Computed values

When the cobalt gallium titanium oxide CoGa2TiO6 (R3) is calculated with r2SCAN+U shifted to the HSE06 gap, the refractive index at long wavelengths is 2.13, the electronic permittivity is 4.53, the refractive index at 589 nm is 2.19, the birefringence at long wavelengths is 0.061, the birefringence at 589 nm is 0.067 and the Abbe number is 23. We ran r2SCAN+rVV10 shifted to the HSE06 gap on C6H13NO4 (P2/c) and found that its refractive index at long wavelengths is 1.52, its electronic permittivity is 2.32, its refractive index at 589 nm is 1.54, its birefringence at long wavelengths is 0.088, its birefringence at 589 nm is 0.094 and its Abbe number is 64. We ran r2SCAN+U shifted to the HSE06 gap on InNi2SbO6 (R3) and found that its refractive index at long wavelengths is 2.03, its electronic permittivity is 4.14, its refractive index at 589 nm is 2.09, its birefringence at long wavelengths is 0.026, its birefringence at 589 nm is 0.027 and its Abbe number is 26. When Al2PtBr4Cl4 (C2/m) is calculated with r2SCAN+rVV10 shifted to the HSE06 gap, the refractive index at long wavelengths is 1.82, the electronic permittivity is 3.33, the refractive index at 589 nm is 1.87, the birefringence at long wavelengths is 0.222, the birefringence at 589 nm is 0.253 and the Abbe number is 28. We ran r2SCAN+U shifted to the HSE06 gap on orthorhombic perovskite NiNaF3 and found that its refractive index at long wavelengths is 1.48, its electronic permittivity is 2.19, its refractive index at 589 nm is 1.49, its birefringence at long wavelengths is 0.001, its birefringence at 589 nm is 0.001 and its Abbe number is 67. In experiments on it, the refractive index is 1.462 (at 589 nm). We ran r2SCAN shifted to the HSE06 gap on Rb2GeTeO6 (R3) and found that its refractive index at long wavelengths is 1.76, its electronic permittivity is 3.08, its refractive index at 589 nm is 1.78, its birefringence at long wavelengths is 0.032, its birefringence at 589 nm is 0.036 and its Abbe number is 44. We ran r2SCAN+U+rVV10 shifted to the HSE06 gap on the potassium lithium manganese bromide KLiMnBr6 (P312) and found that its refractive index at long wavelengths is 2.27, its electronic permittivity is 5.13, its refractive index at 589 nm is 2.31, its birefringence at long wavelengths is 0.196, its birefringence at 589 nm is 0.143 and its onset of direct absorption at 1 per μm is 1.43 eV. When the potassium copper indium chloride KCu2InCl6 (R-3) is calculated with r2SCAN+rVV10 shifted to the HSE06 gap, the refractive index at long wavelengths is 1.81, the electronic permittivity is 3.28, the refractive index at 589 nm is 1.87, the birefringence at long wavelengths is 0.148, the birefringence at 589 nm is 0.194 and the Abbe number is 14. We ran r2SCAN+rVV10 shifted to the HSE06 gap on RbPuTe4 (P4/nbm) and found that its refractive index at long wavelengths is 3.06, its electronic permittivity is 9.38, its refractive index at 589 nm is 3.54, its birefringence at long wavelengths is 0.950, its birefringence at 589 nm is 1.444 and its onset of direct absorption at 1 per μm is 1.24 eV. When C30H40S8 (P-1) is calculated with r2SCAN+rVV10 shifted to the HSE06 gap, the refractive index at long wavelengths is 1.95, the electronic permittivity is 3.79, the refractive index at 589 nm is 2.39, the birefringence at long wavelengths is 0.607, the birefringence at 589 nm is 1.542 and the onset of direct absorption at 1 per μm is 2.30 eV. When C12H12Cu3N8 (P-1) is calculated with r2SCAN+rVV10 shifted to the HSE06 gap, the refractive index at long wavelengths is 1.81, the electronic permittivity is 3.28, the refractive index at 589 nm is 1.85, the birefringence at long wavelengths is 0.191, the birefringence at 589 nm is 0.205 and the Abbe number is 29. When the silver tin selenide Ag2Sn3Se4 (C2/m) is calculated with r2SCAN+rVV10 shifted to the HSE06 gap, the refractive index at long wavelengths is 4.45, the electronic permittivity is 19.8, the refractive index at 589 nm is 4.57, the birefringence at long wavelengths is 0.653, the birefringence at 589 nm is 0.410 and the onset of direct absorption at 1 per μm is 0.57 eV. When the potassium bismuth vanadium chloride KBiVCl6 (P-31c) is calculated with r2SCAN+U+rVV10 shifted to the HSE06 gap, the refractive index at long wavelengths is 1.85, the electronic permittivity is 3.43, the refractive index at 589 nm is 1.90, the birefringence at long wavelengths is 0.061, the birefringence at 589 nm is 0.073 and the Abbe number is 21. We ran r2SCAN+rVV10 shifted to the HSE06 gap on Al2AsSe4 (P4/nnc) and found that its refractive index at long wavelengths is 2.89, its electronic permittivity is 8.37, its refractive index at 589 nm is 3.33, its birefringence at long wavelengths is 0.466, its birefringence at 589 nm is 0.807 and its onset of direct absorption at 1 per μm is 2.57 eV. We ran r2SCAN+rVV10 shifted to the HSE06 gap on C5H6N4O3 (P2_1/c) and found that its refractive index at long wavelengths is 1.81, its electronic permittivity is 3.27, its refractive index at 589 nm is 1.86, its birefringence at long wavelengths is 0.148, its birefringence at 589 nm is 0.170 and its Abbe number is 18. When the sodium iron fluoride NaFe2F6 (P4_2nm) is calculated with r2SCAN+U shifted to the HSE06 gap, the refractive index at long wavelengths is 1.53, the electronic permittivity is 2.35, the refractive index at 589 nm is 1.56, the birefringence at long wavelengths is 0.014, the birefringence at 589 nm is 0.014 and the onset of direct absorption at 1 per μm is 3.87 eV. When Rb2RuBr2F4 (P-1) is calculated with r2SCAN shifted to the HSE06 gap, the refractive index at long wavelengths is 1.72, the electronic permittivity is 2.97, the refractive index at 589 nm is 1.80, the birefringence at long wavelengths is 0.309, the birefringence at 589 nm is 0.392 and the onset of direct absorption at 1 per μm is 2.21 eV. We ran r2SCAN shifted to the HSE06 gap on popovite (Cu5O10As2) and found that its refractive index at long wavelengths is 2.03, its electronic permittivity is 4.12, its refractive index at 589 nm is 2.12, its birefringence at long wavelengths is 0.202, its birefringence at 589 nm is 0.241 and its Abbe number is 14. When Lu6Si4O17 (P2/c) is calculated with r2SCAN shifted to the HSE06 gap, the refractive index at long wavelengths is 1.78, the electronic permittivity is 3.15, the refractive index at 589 nm is 1.79, the birefringence at long wavelengths is 0.019, the birefringence at 589 nm is 0.020 and the Abbe number is 63. We ran r2SCAN+rVV10 shifted to the HSE06 gap on CsRb2Ca2Cl7 (I4/mmm) and found that its refractive index at long wavelengths is 1.62, its electronic permittivity is 2.61, its refractive index at 589 nm is 1.63, its birefringence at long wavelengths is 0.004, its birefringence at 589 nm is 0.004 and its Abbe number is 47. When K3NiO2 (P41212) is calculated with r2SCAN shifted to the HSE06 gap, the refractive index at long wavelengths is 1.73, the electronic permittivity is 2.99, the refractive index at 589 nm is 1.77, the birefringence at long wavelengths is 0.064, the birefringence at 589 nm is 0.076 and the Abbe number is 22. When LiNaCO3 (P-62m) is calculated with r2SCAN shifted to the HSE06 gap, the refractive index at long wavelengths is 1.51, the electronic permittivity is 2.28, the refractive index at 589 nm is 1.52, the birefringence at long wavelengths is 0.152, the birefringence at 589 nm is 0.160 and the Abbe number is 65. In experiments on LiNaCO3 (triclinic), the size of the birefringence is 0.126 (single crystal, approximate). When C22H14 (P21) is calculated with r2SCAN+rVV10 shifted to the HSE06 gap, the refractive index at long wavelengths is 2.05, the electronic permittivity is 4.20, the refractive index at 589 nm is 2.21, the birefringence at long wavelengths is 0.740, the birefringence at 589 nm is 0.969 and the Abbe number is 7.2. We ran r2SCAN shifted to the HSE06 gap on Gd3NiAlS7 (P63) and found that its refractive index at long wavelengths is 2.48, its electronic permittivity is 6.15, its refractive index at 589 nm is 2.61, its birefringence at long wavelengths is 0.025, its birefringence at 589 nm is 0.049 and its Abbe number is 13.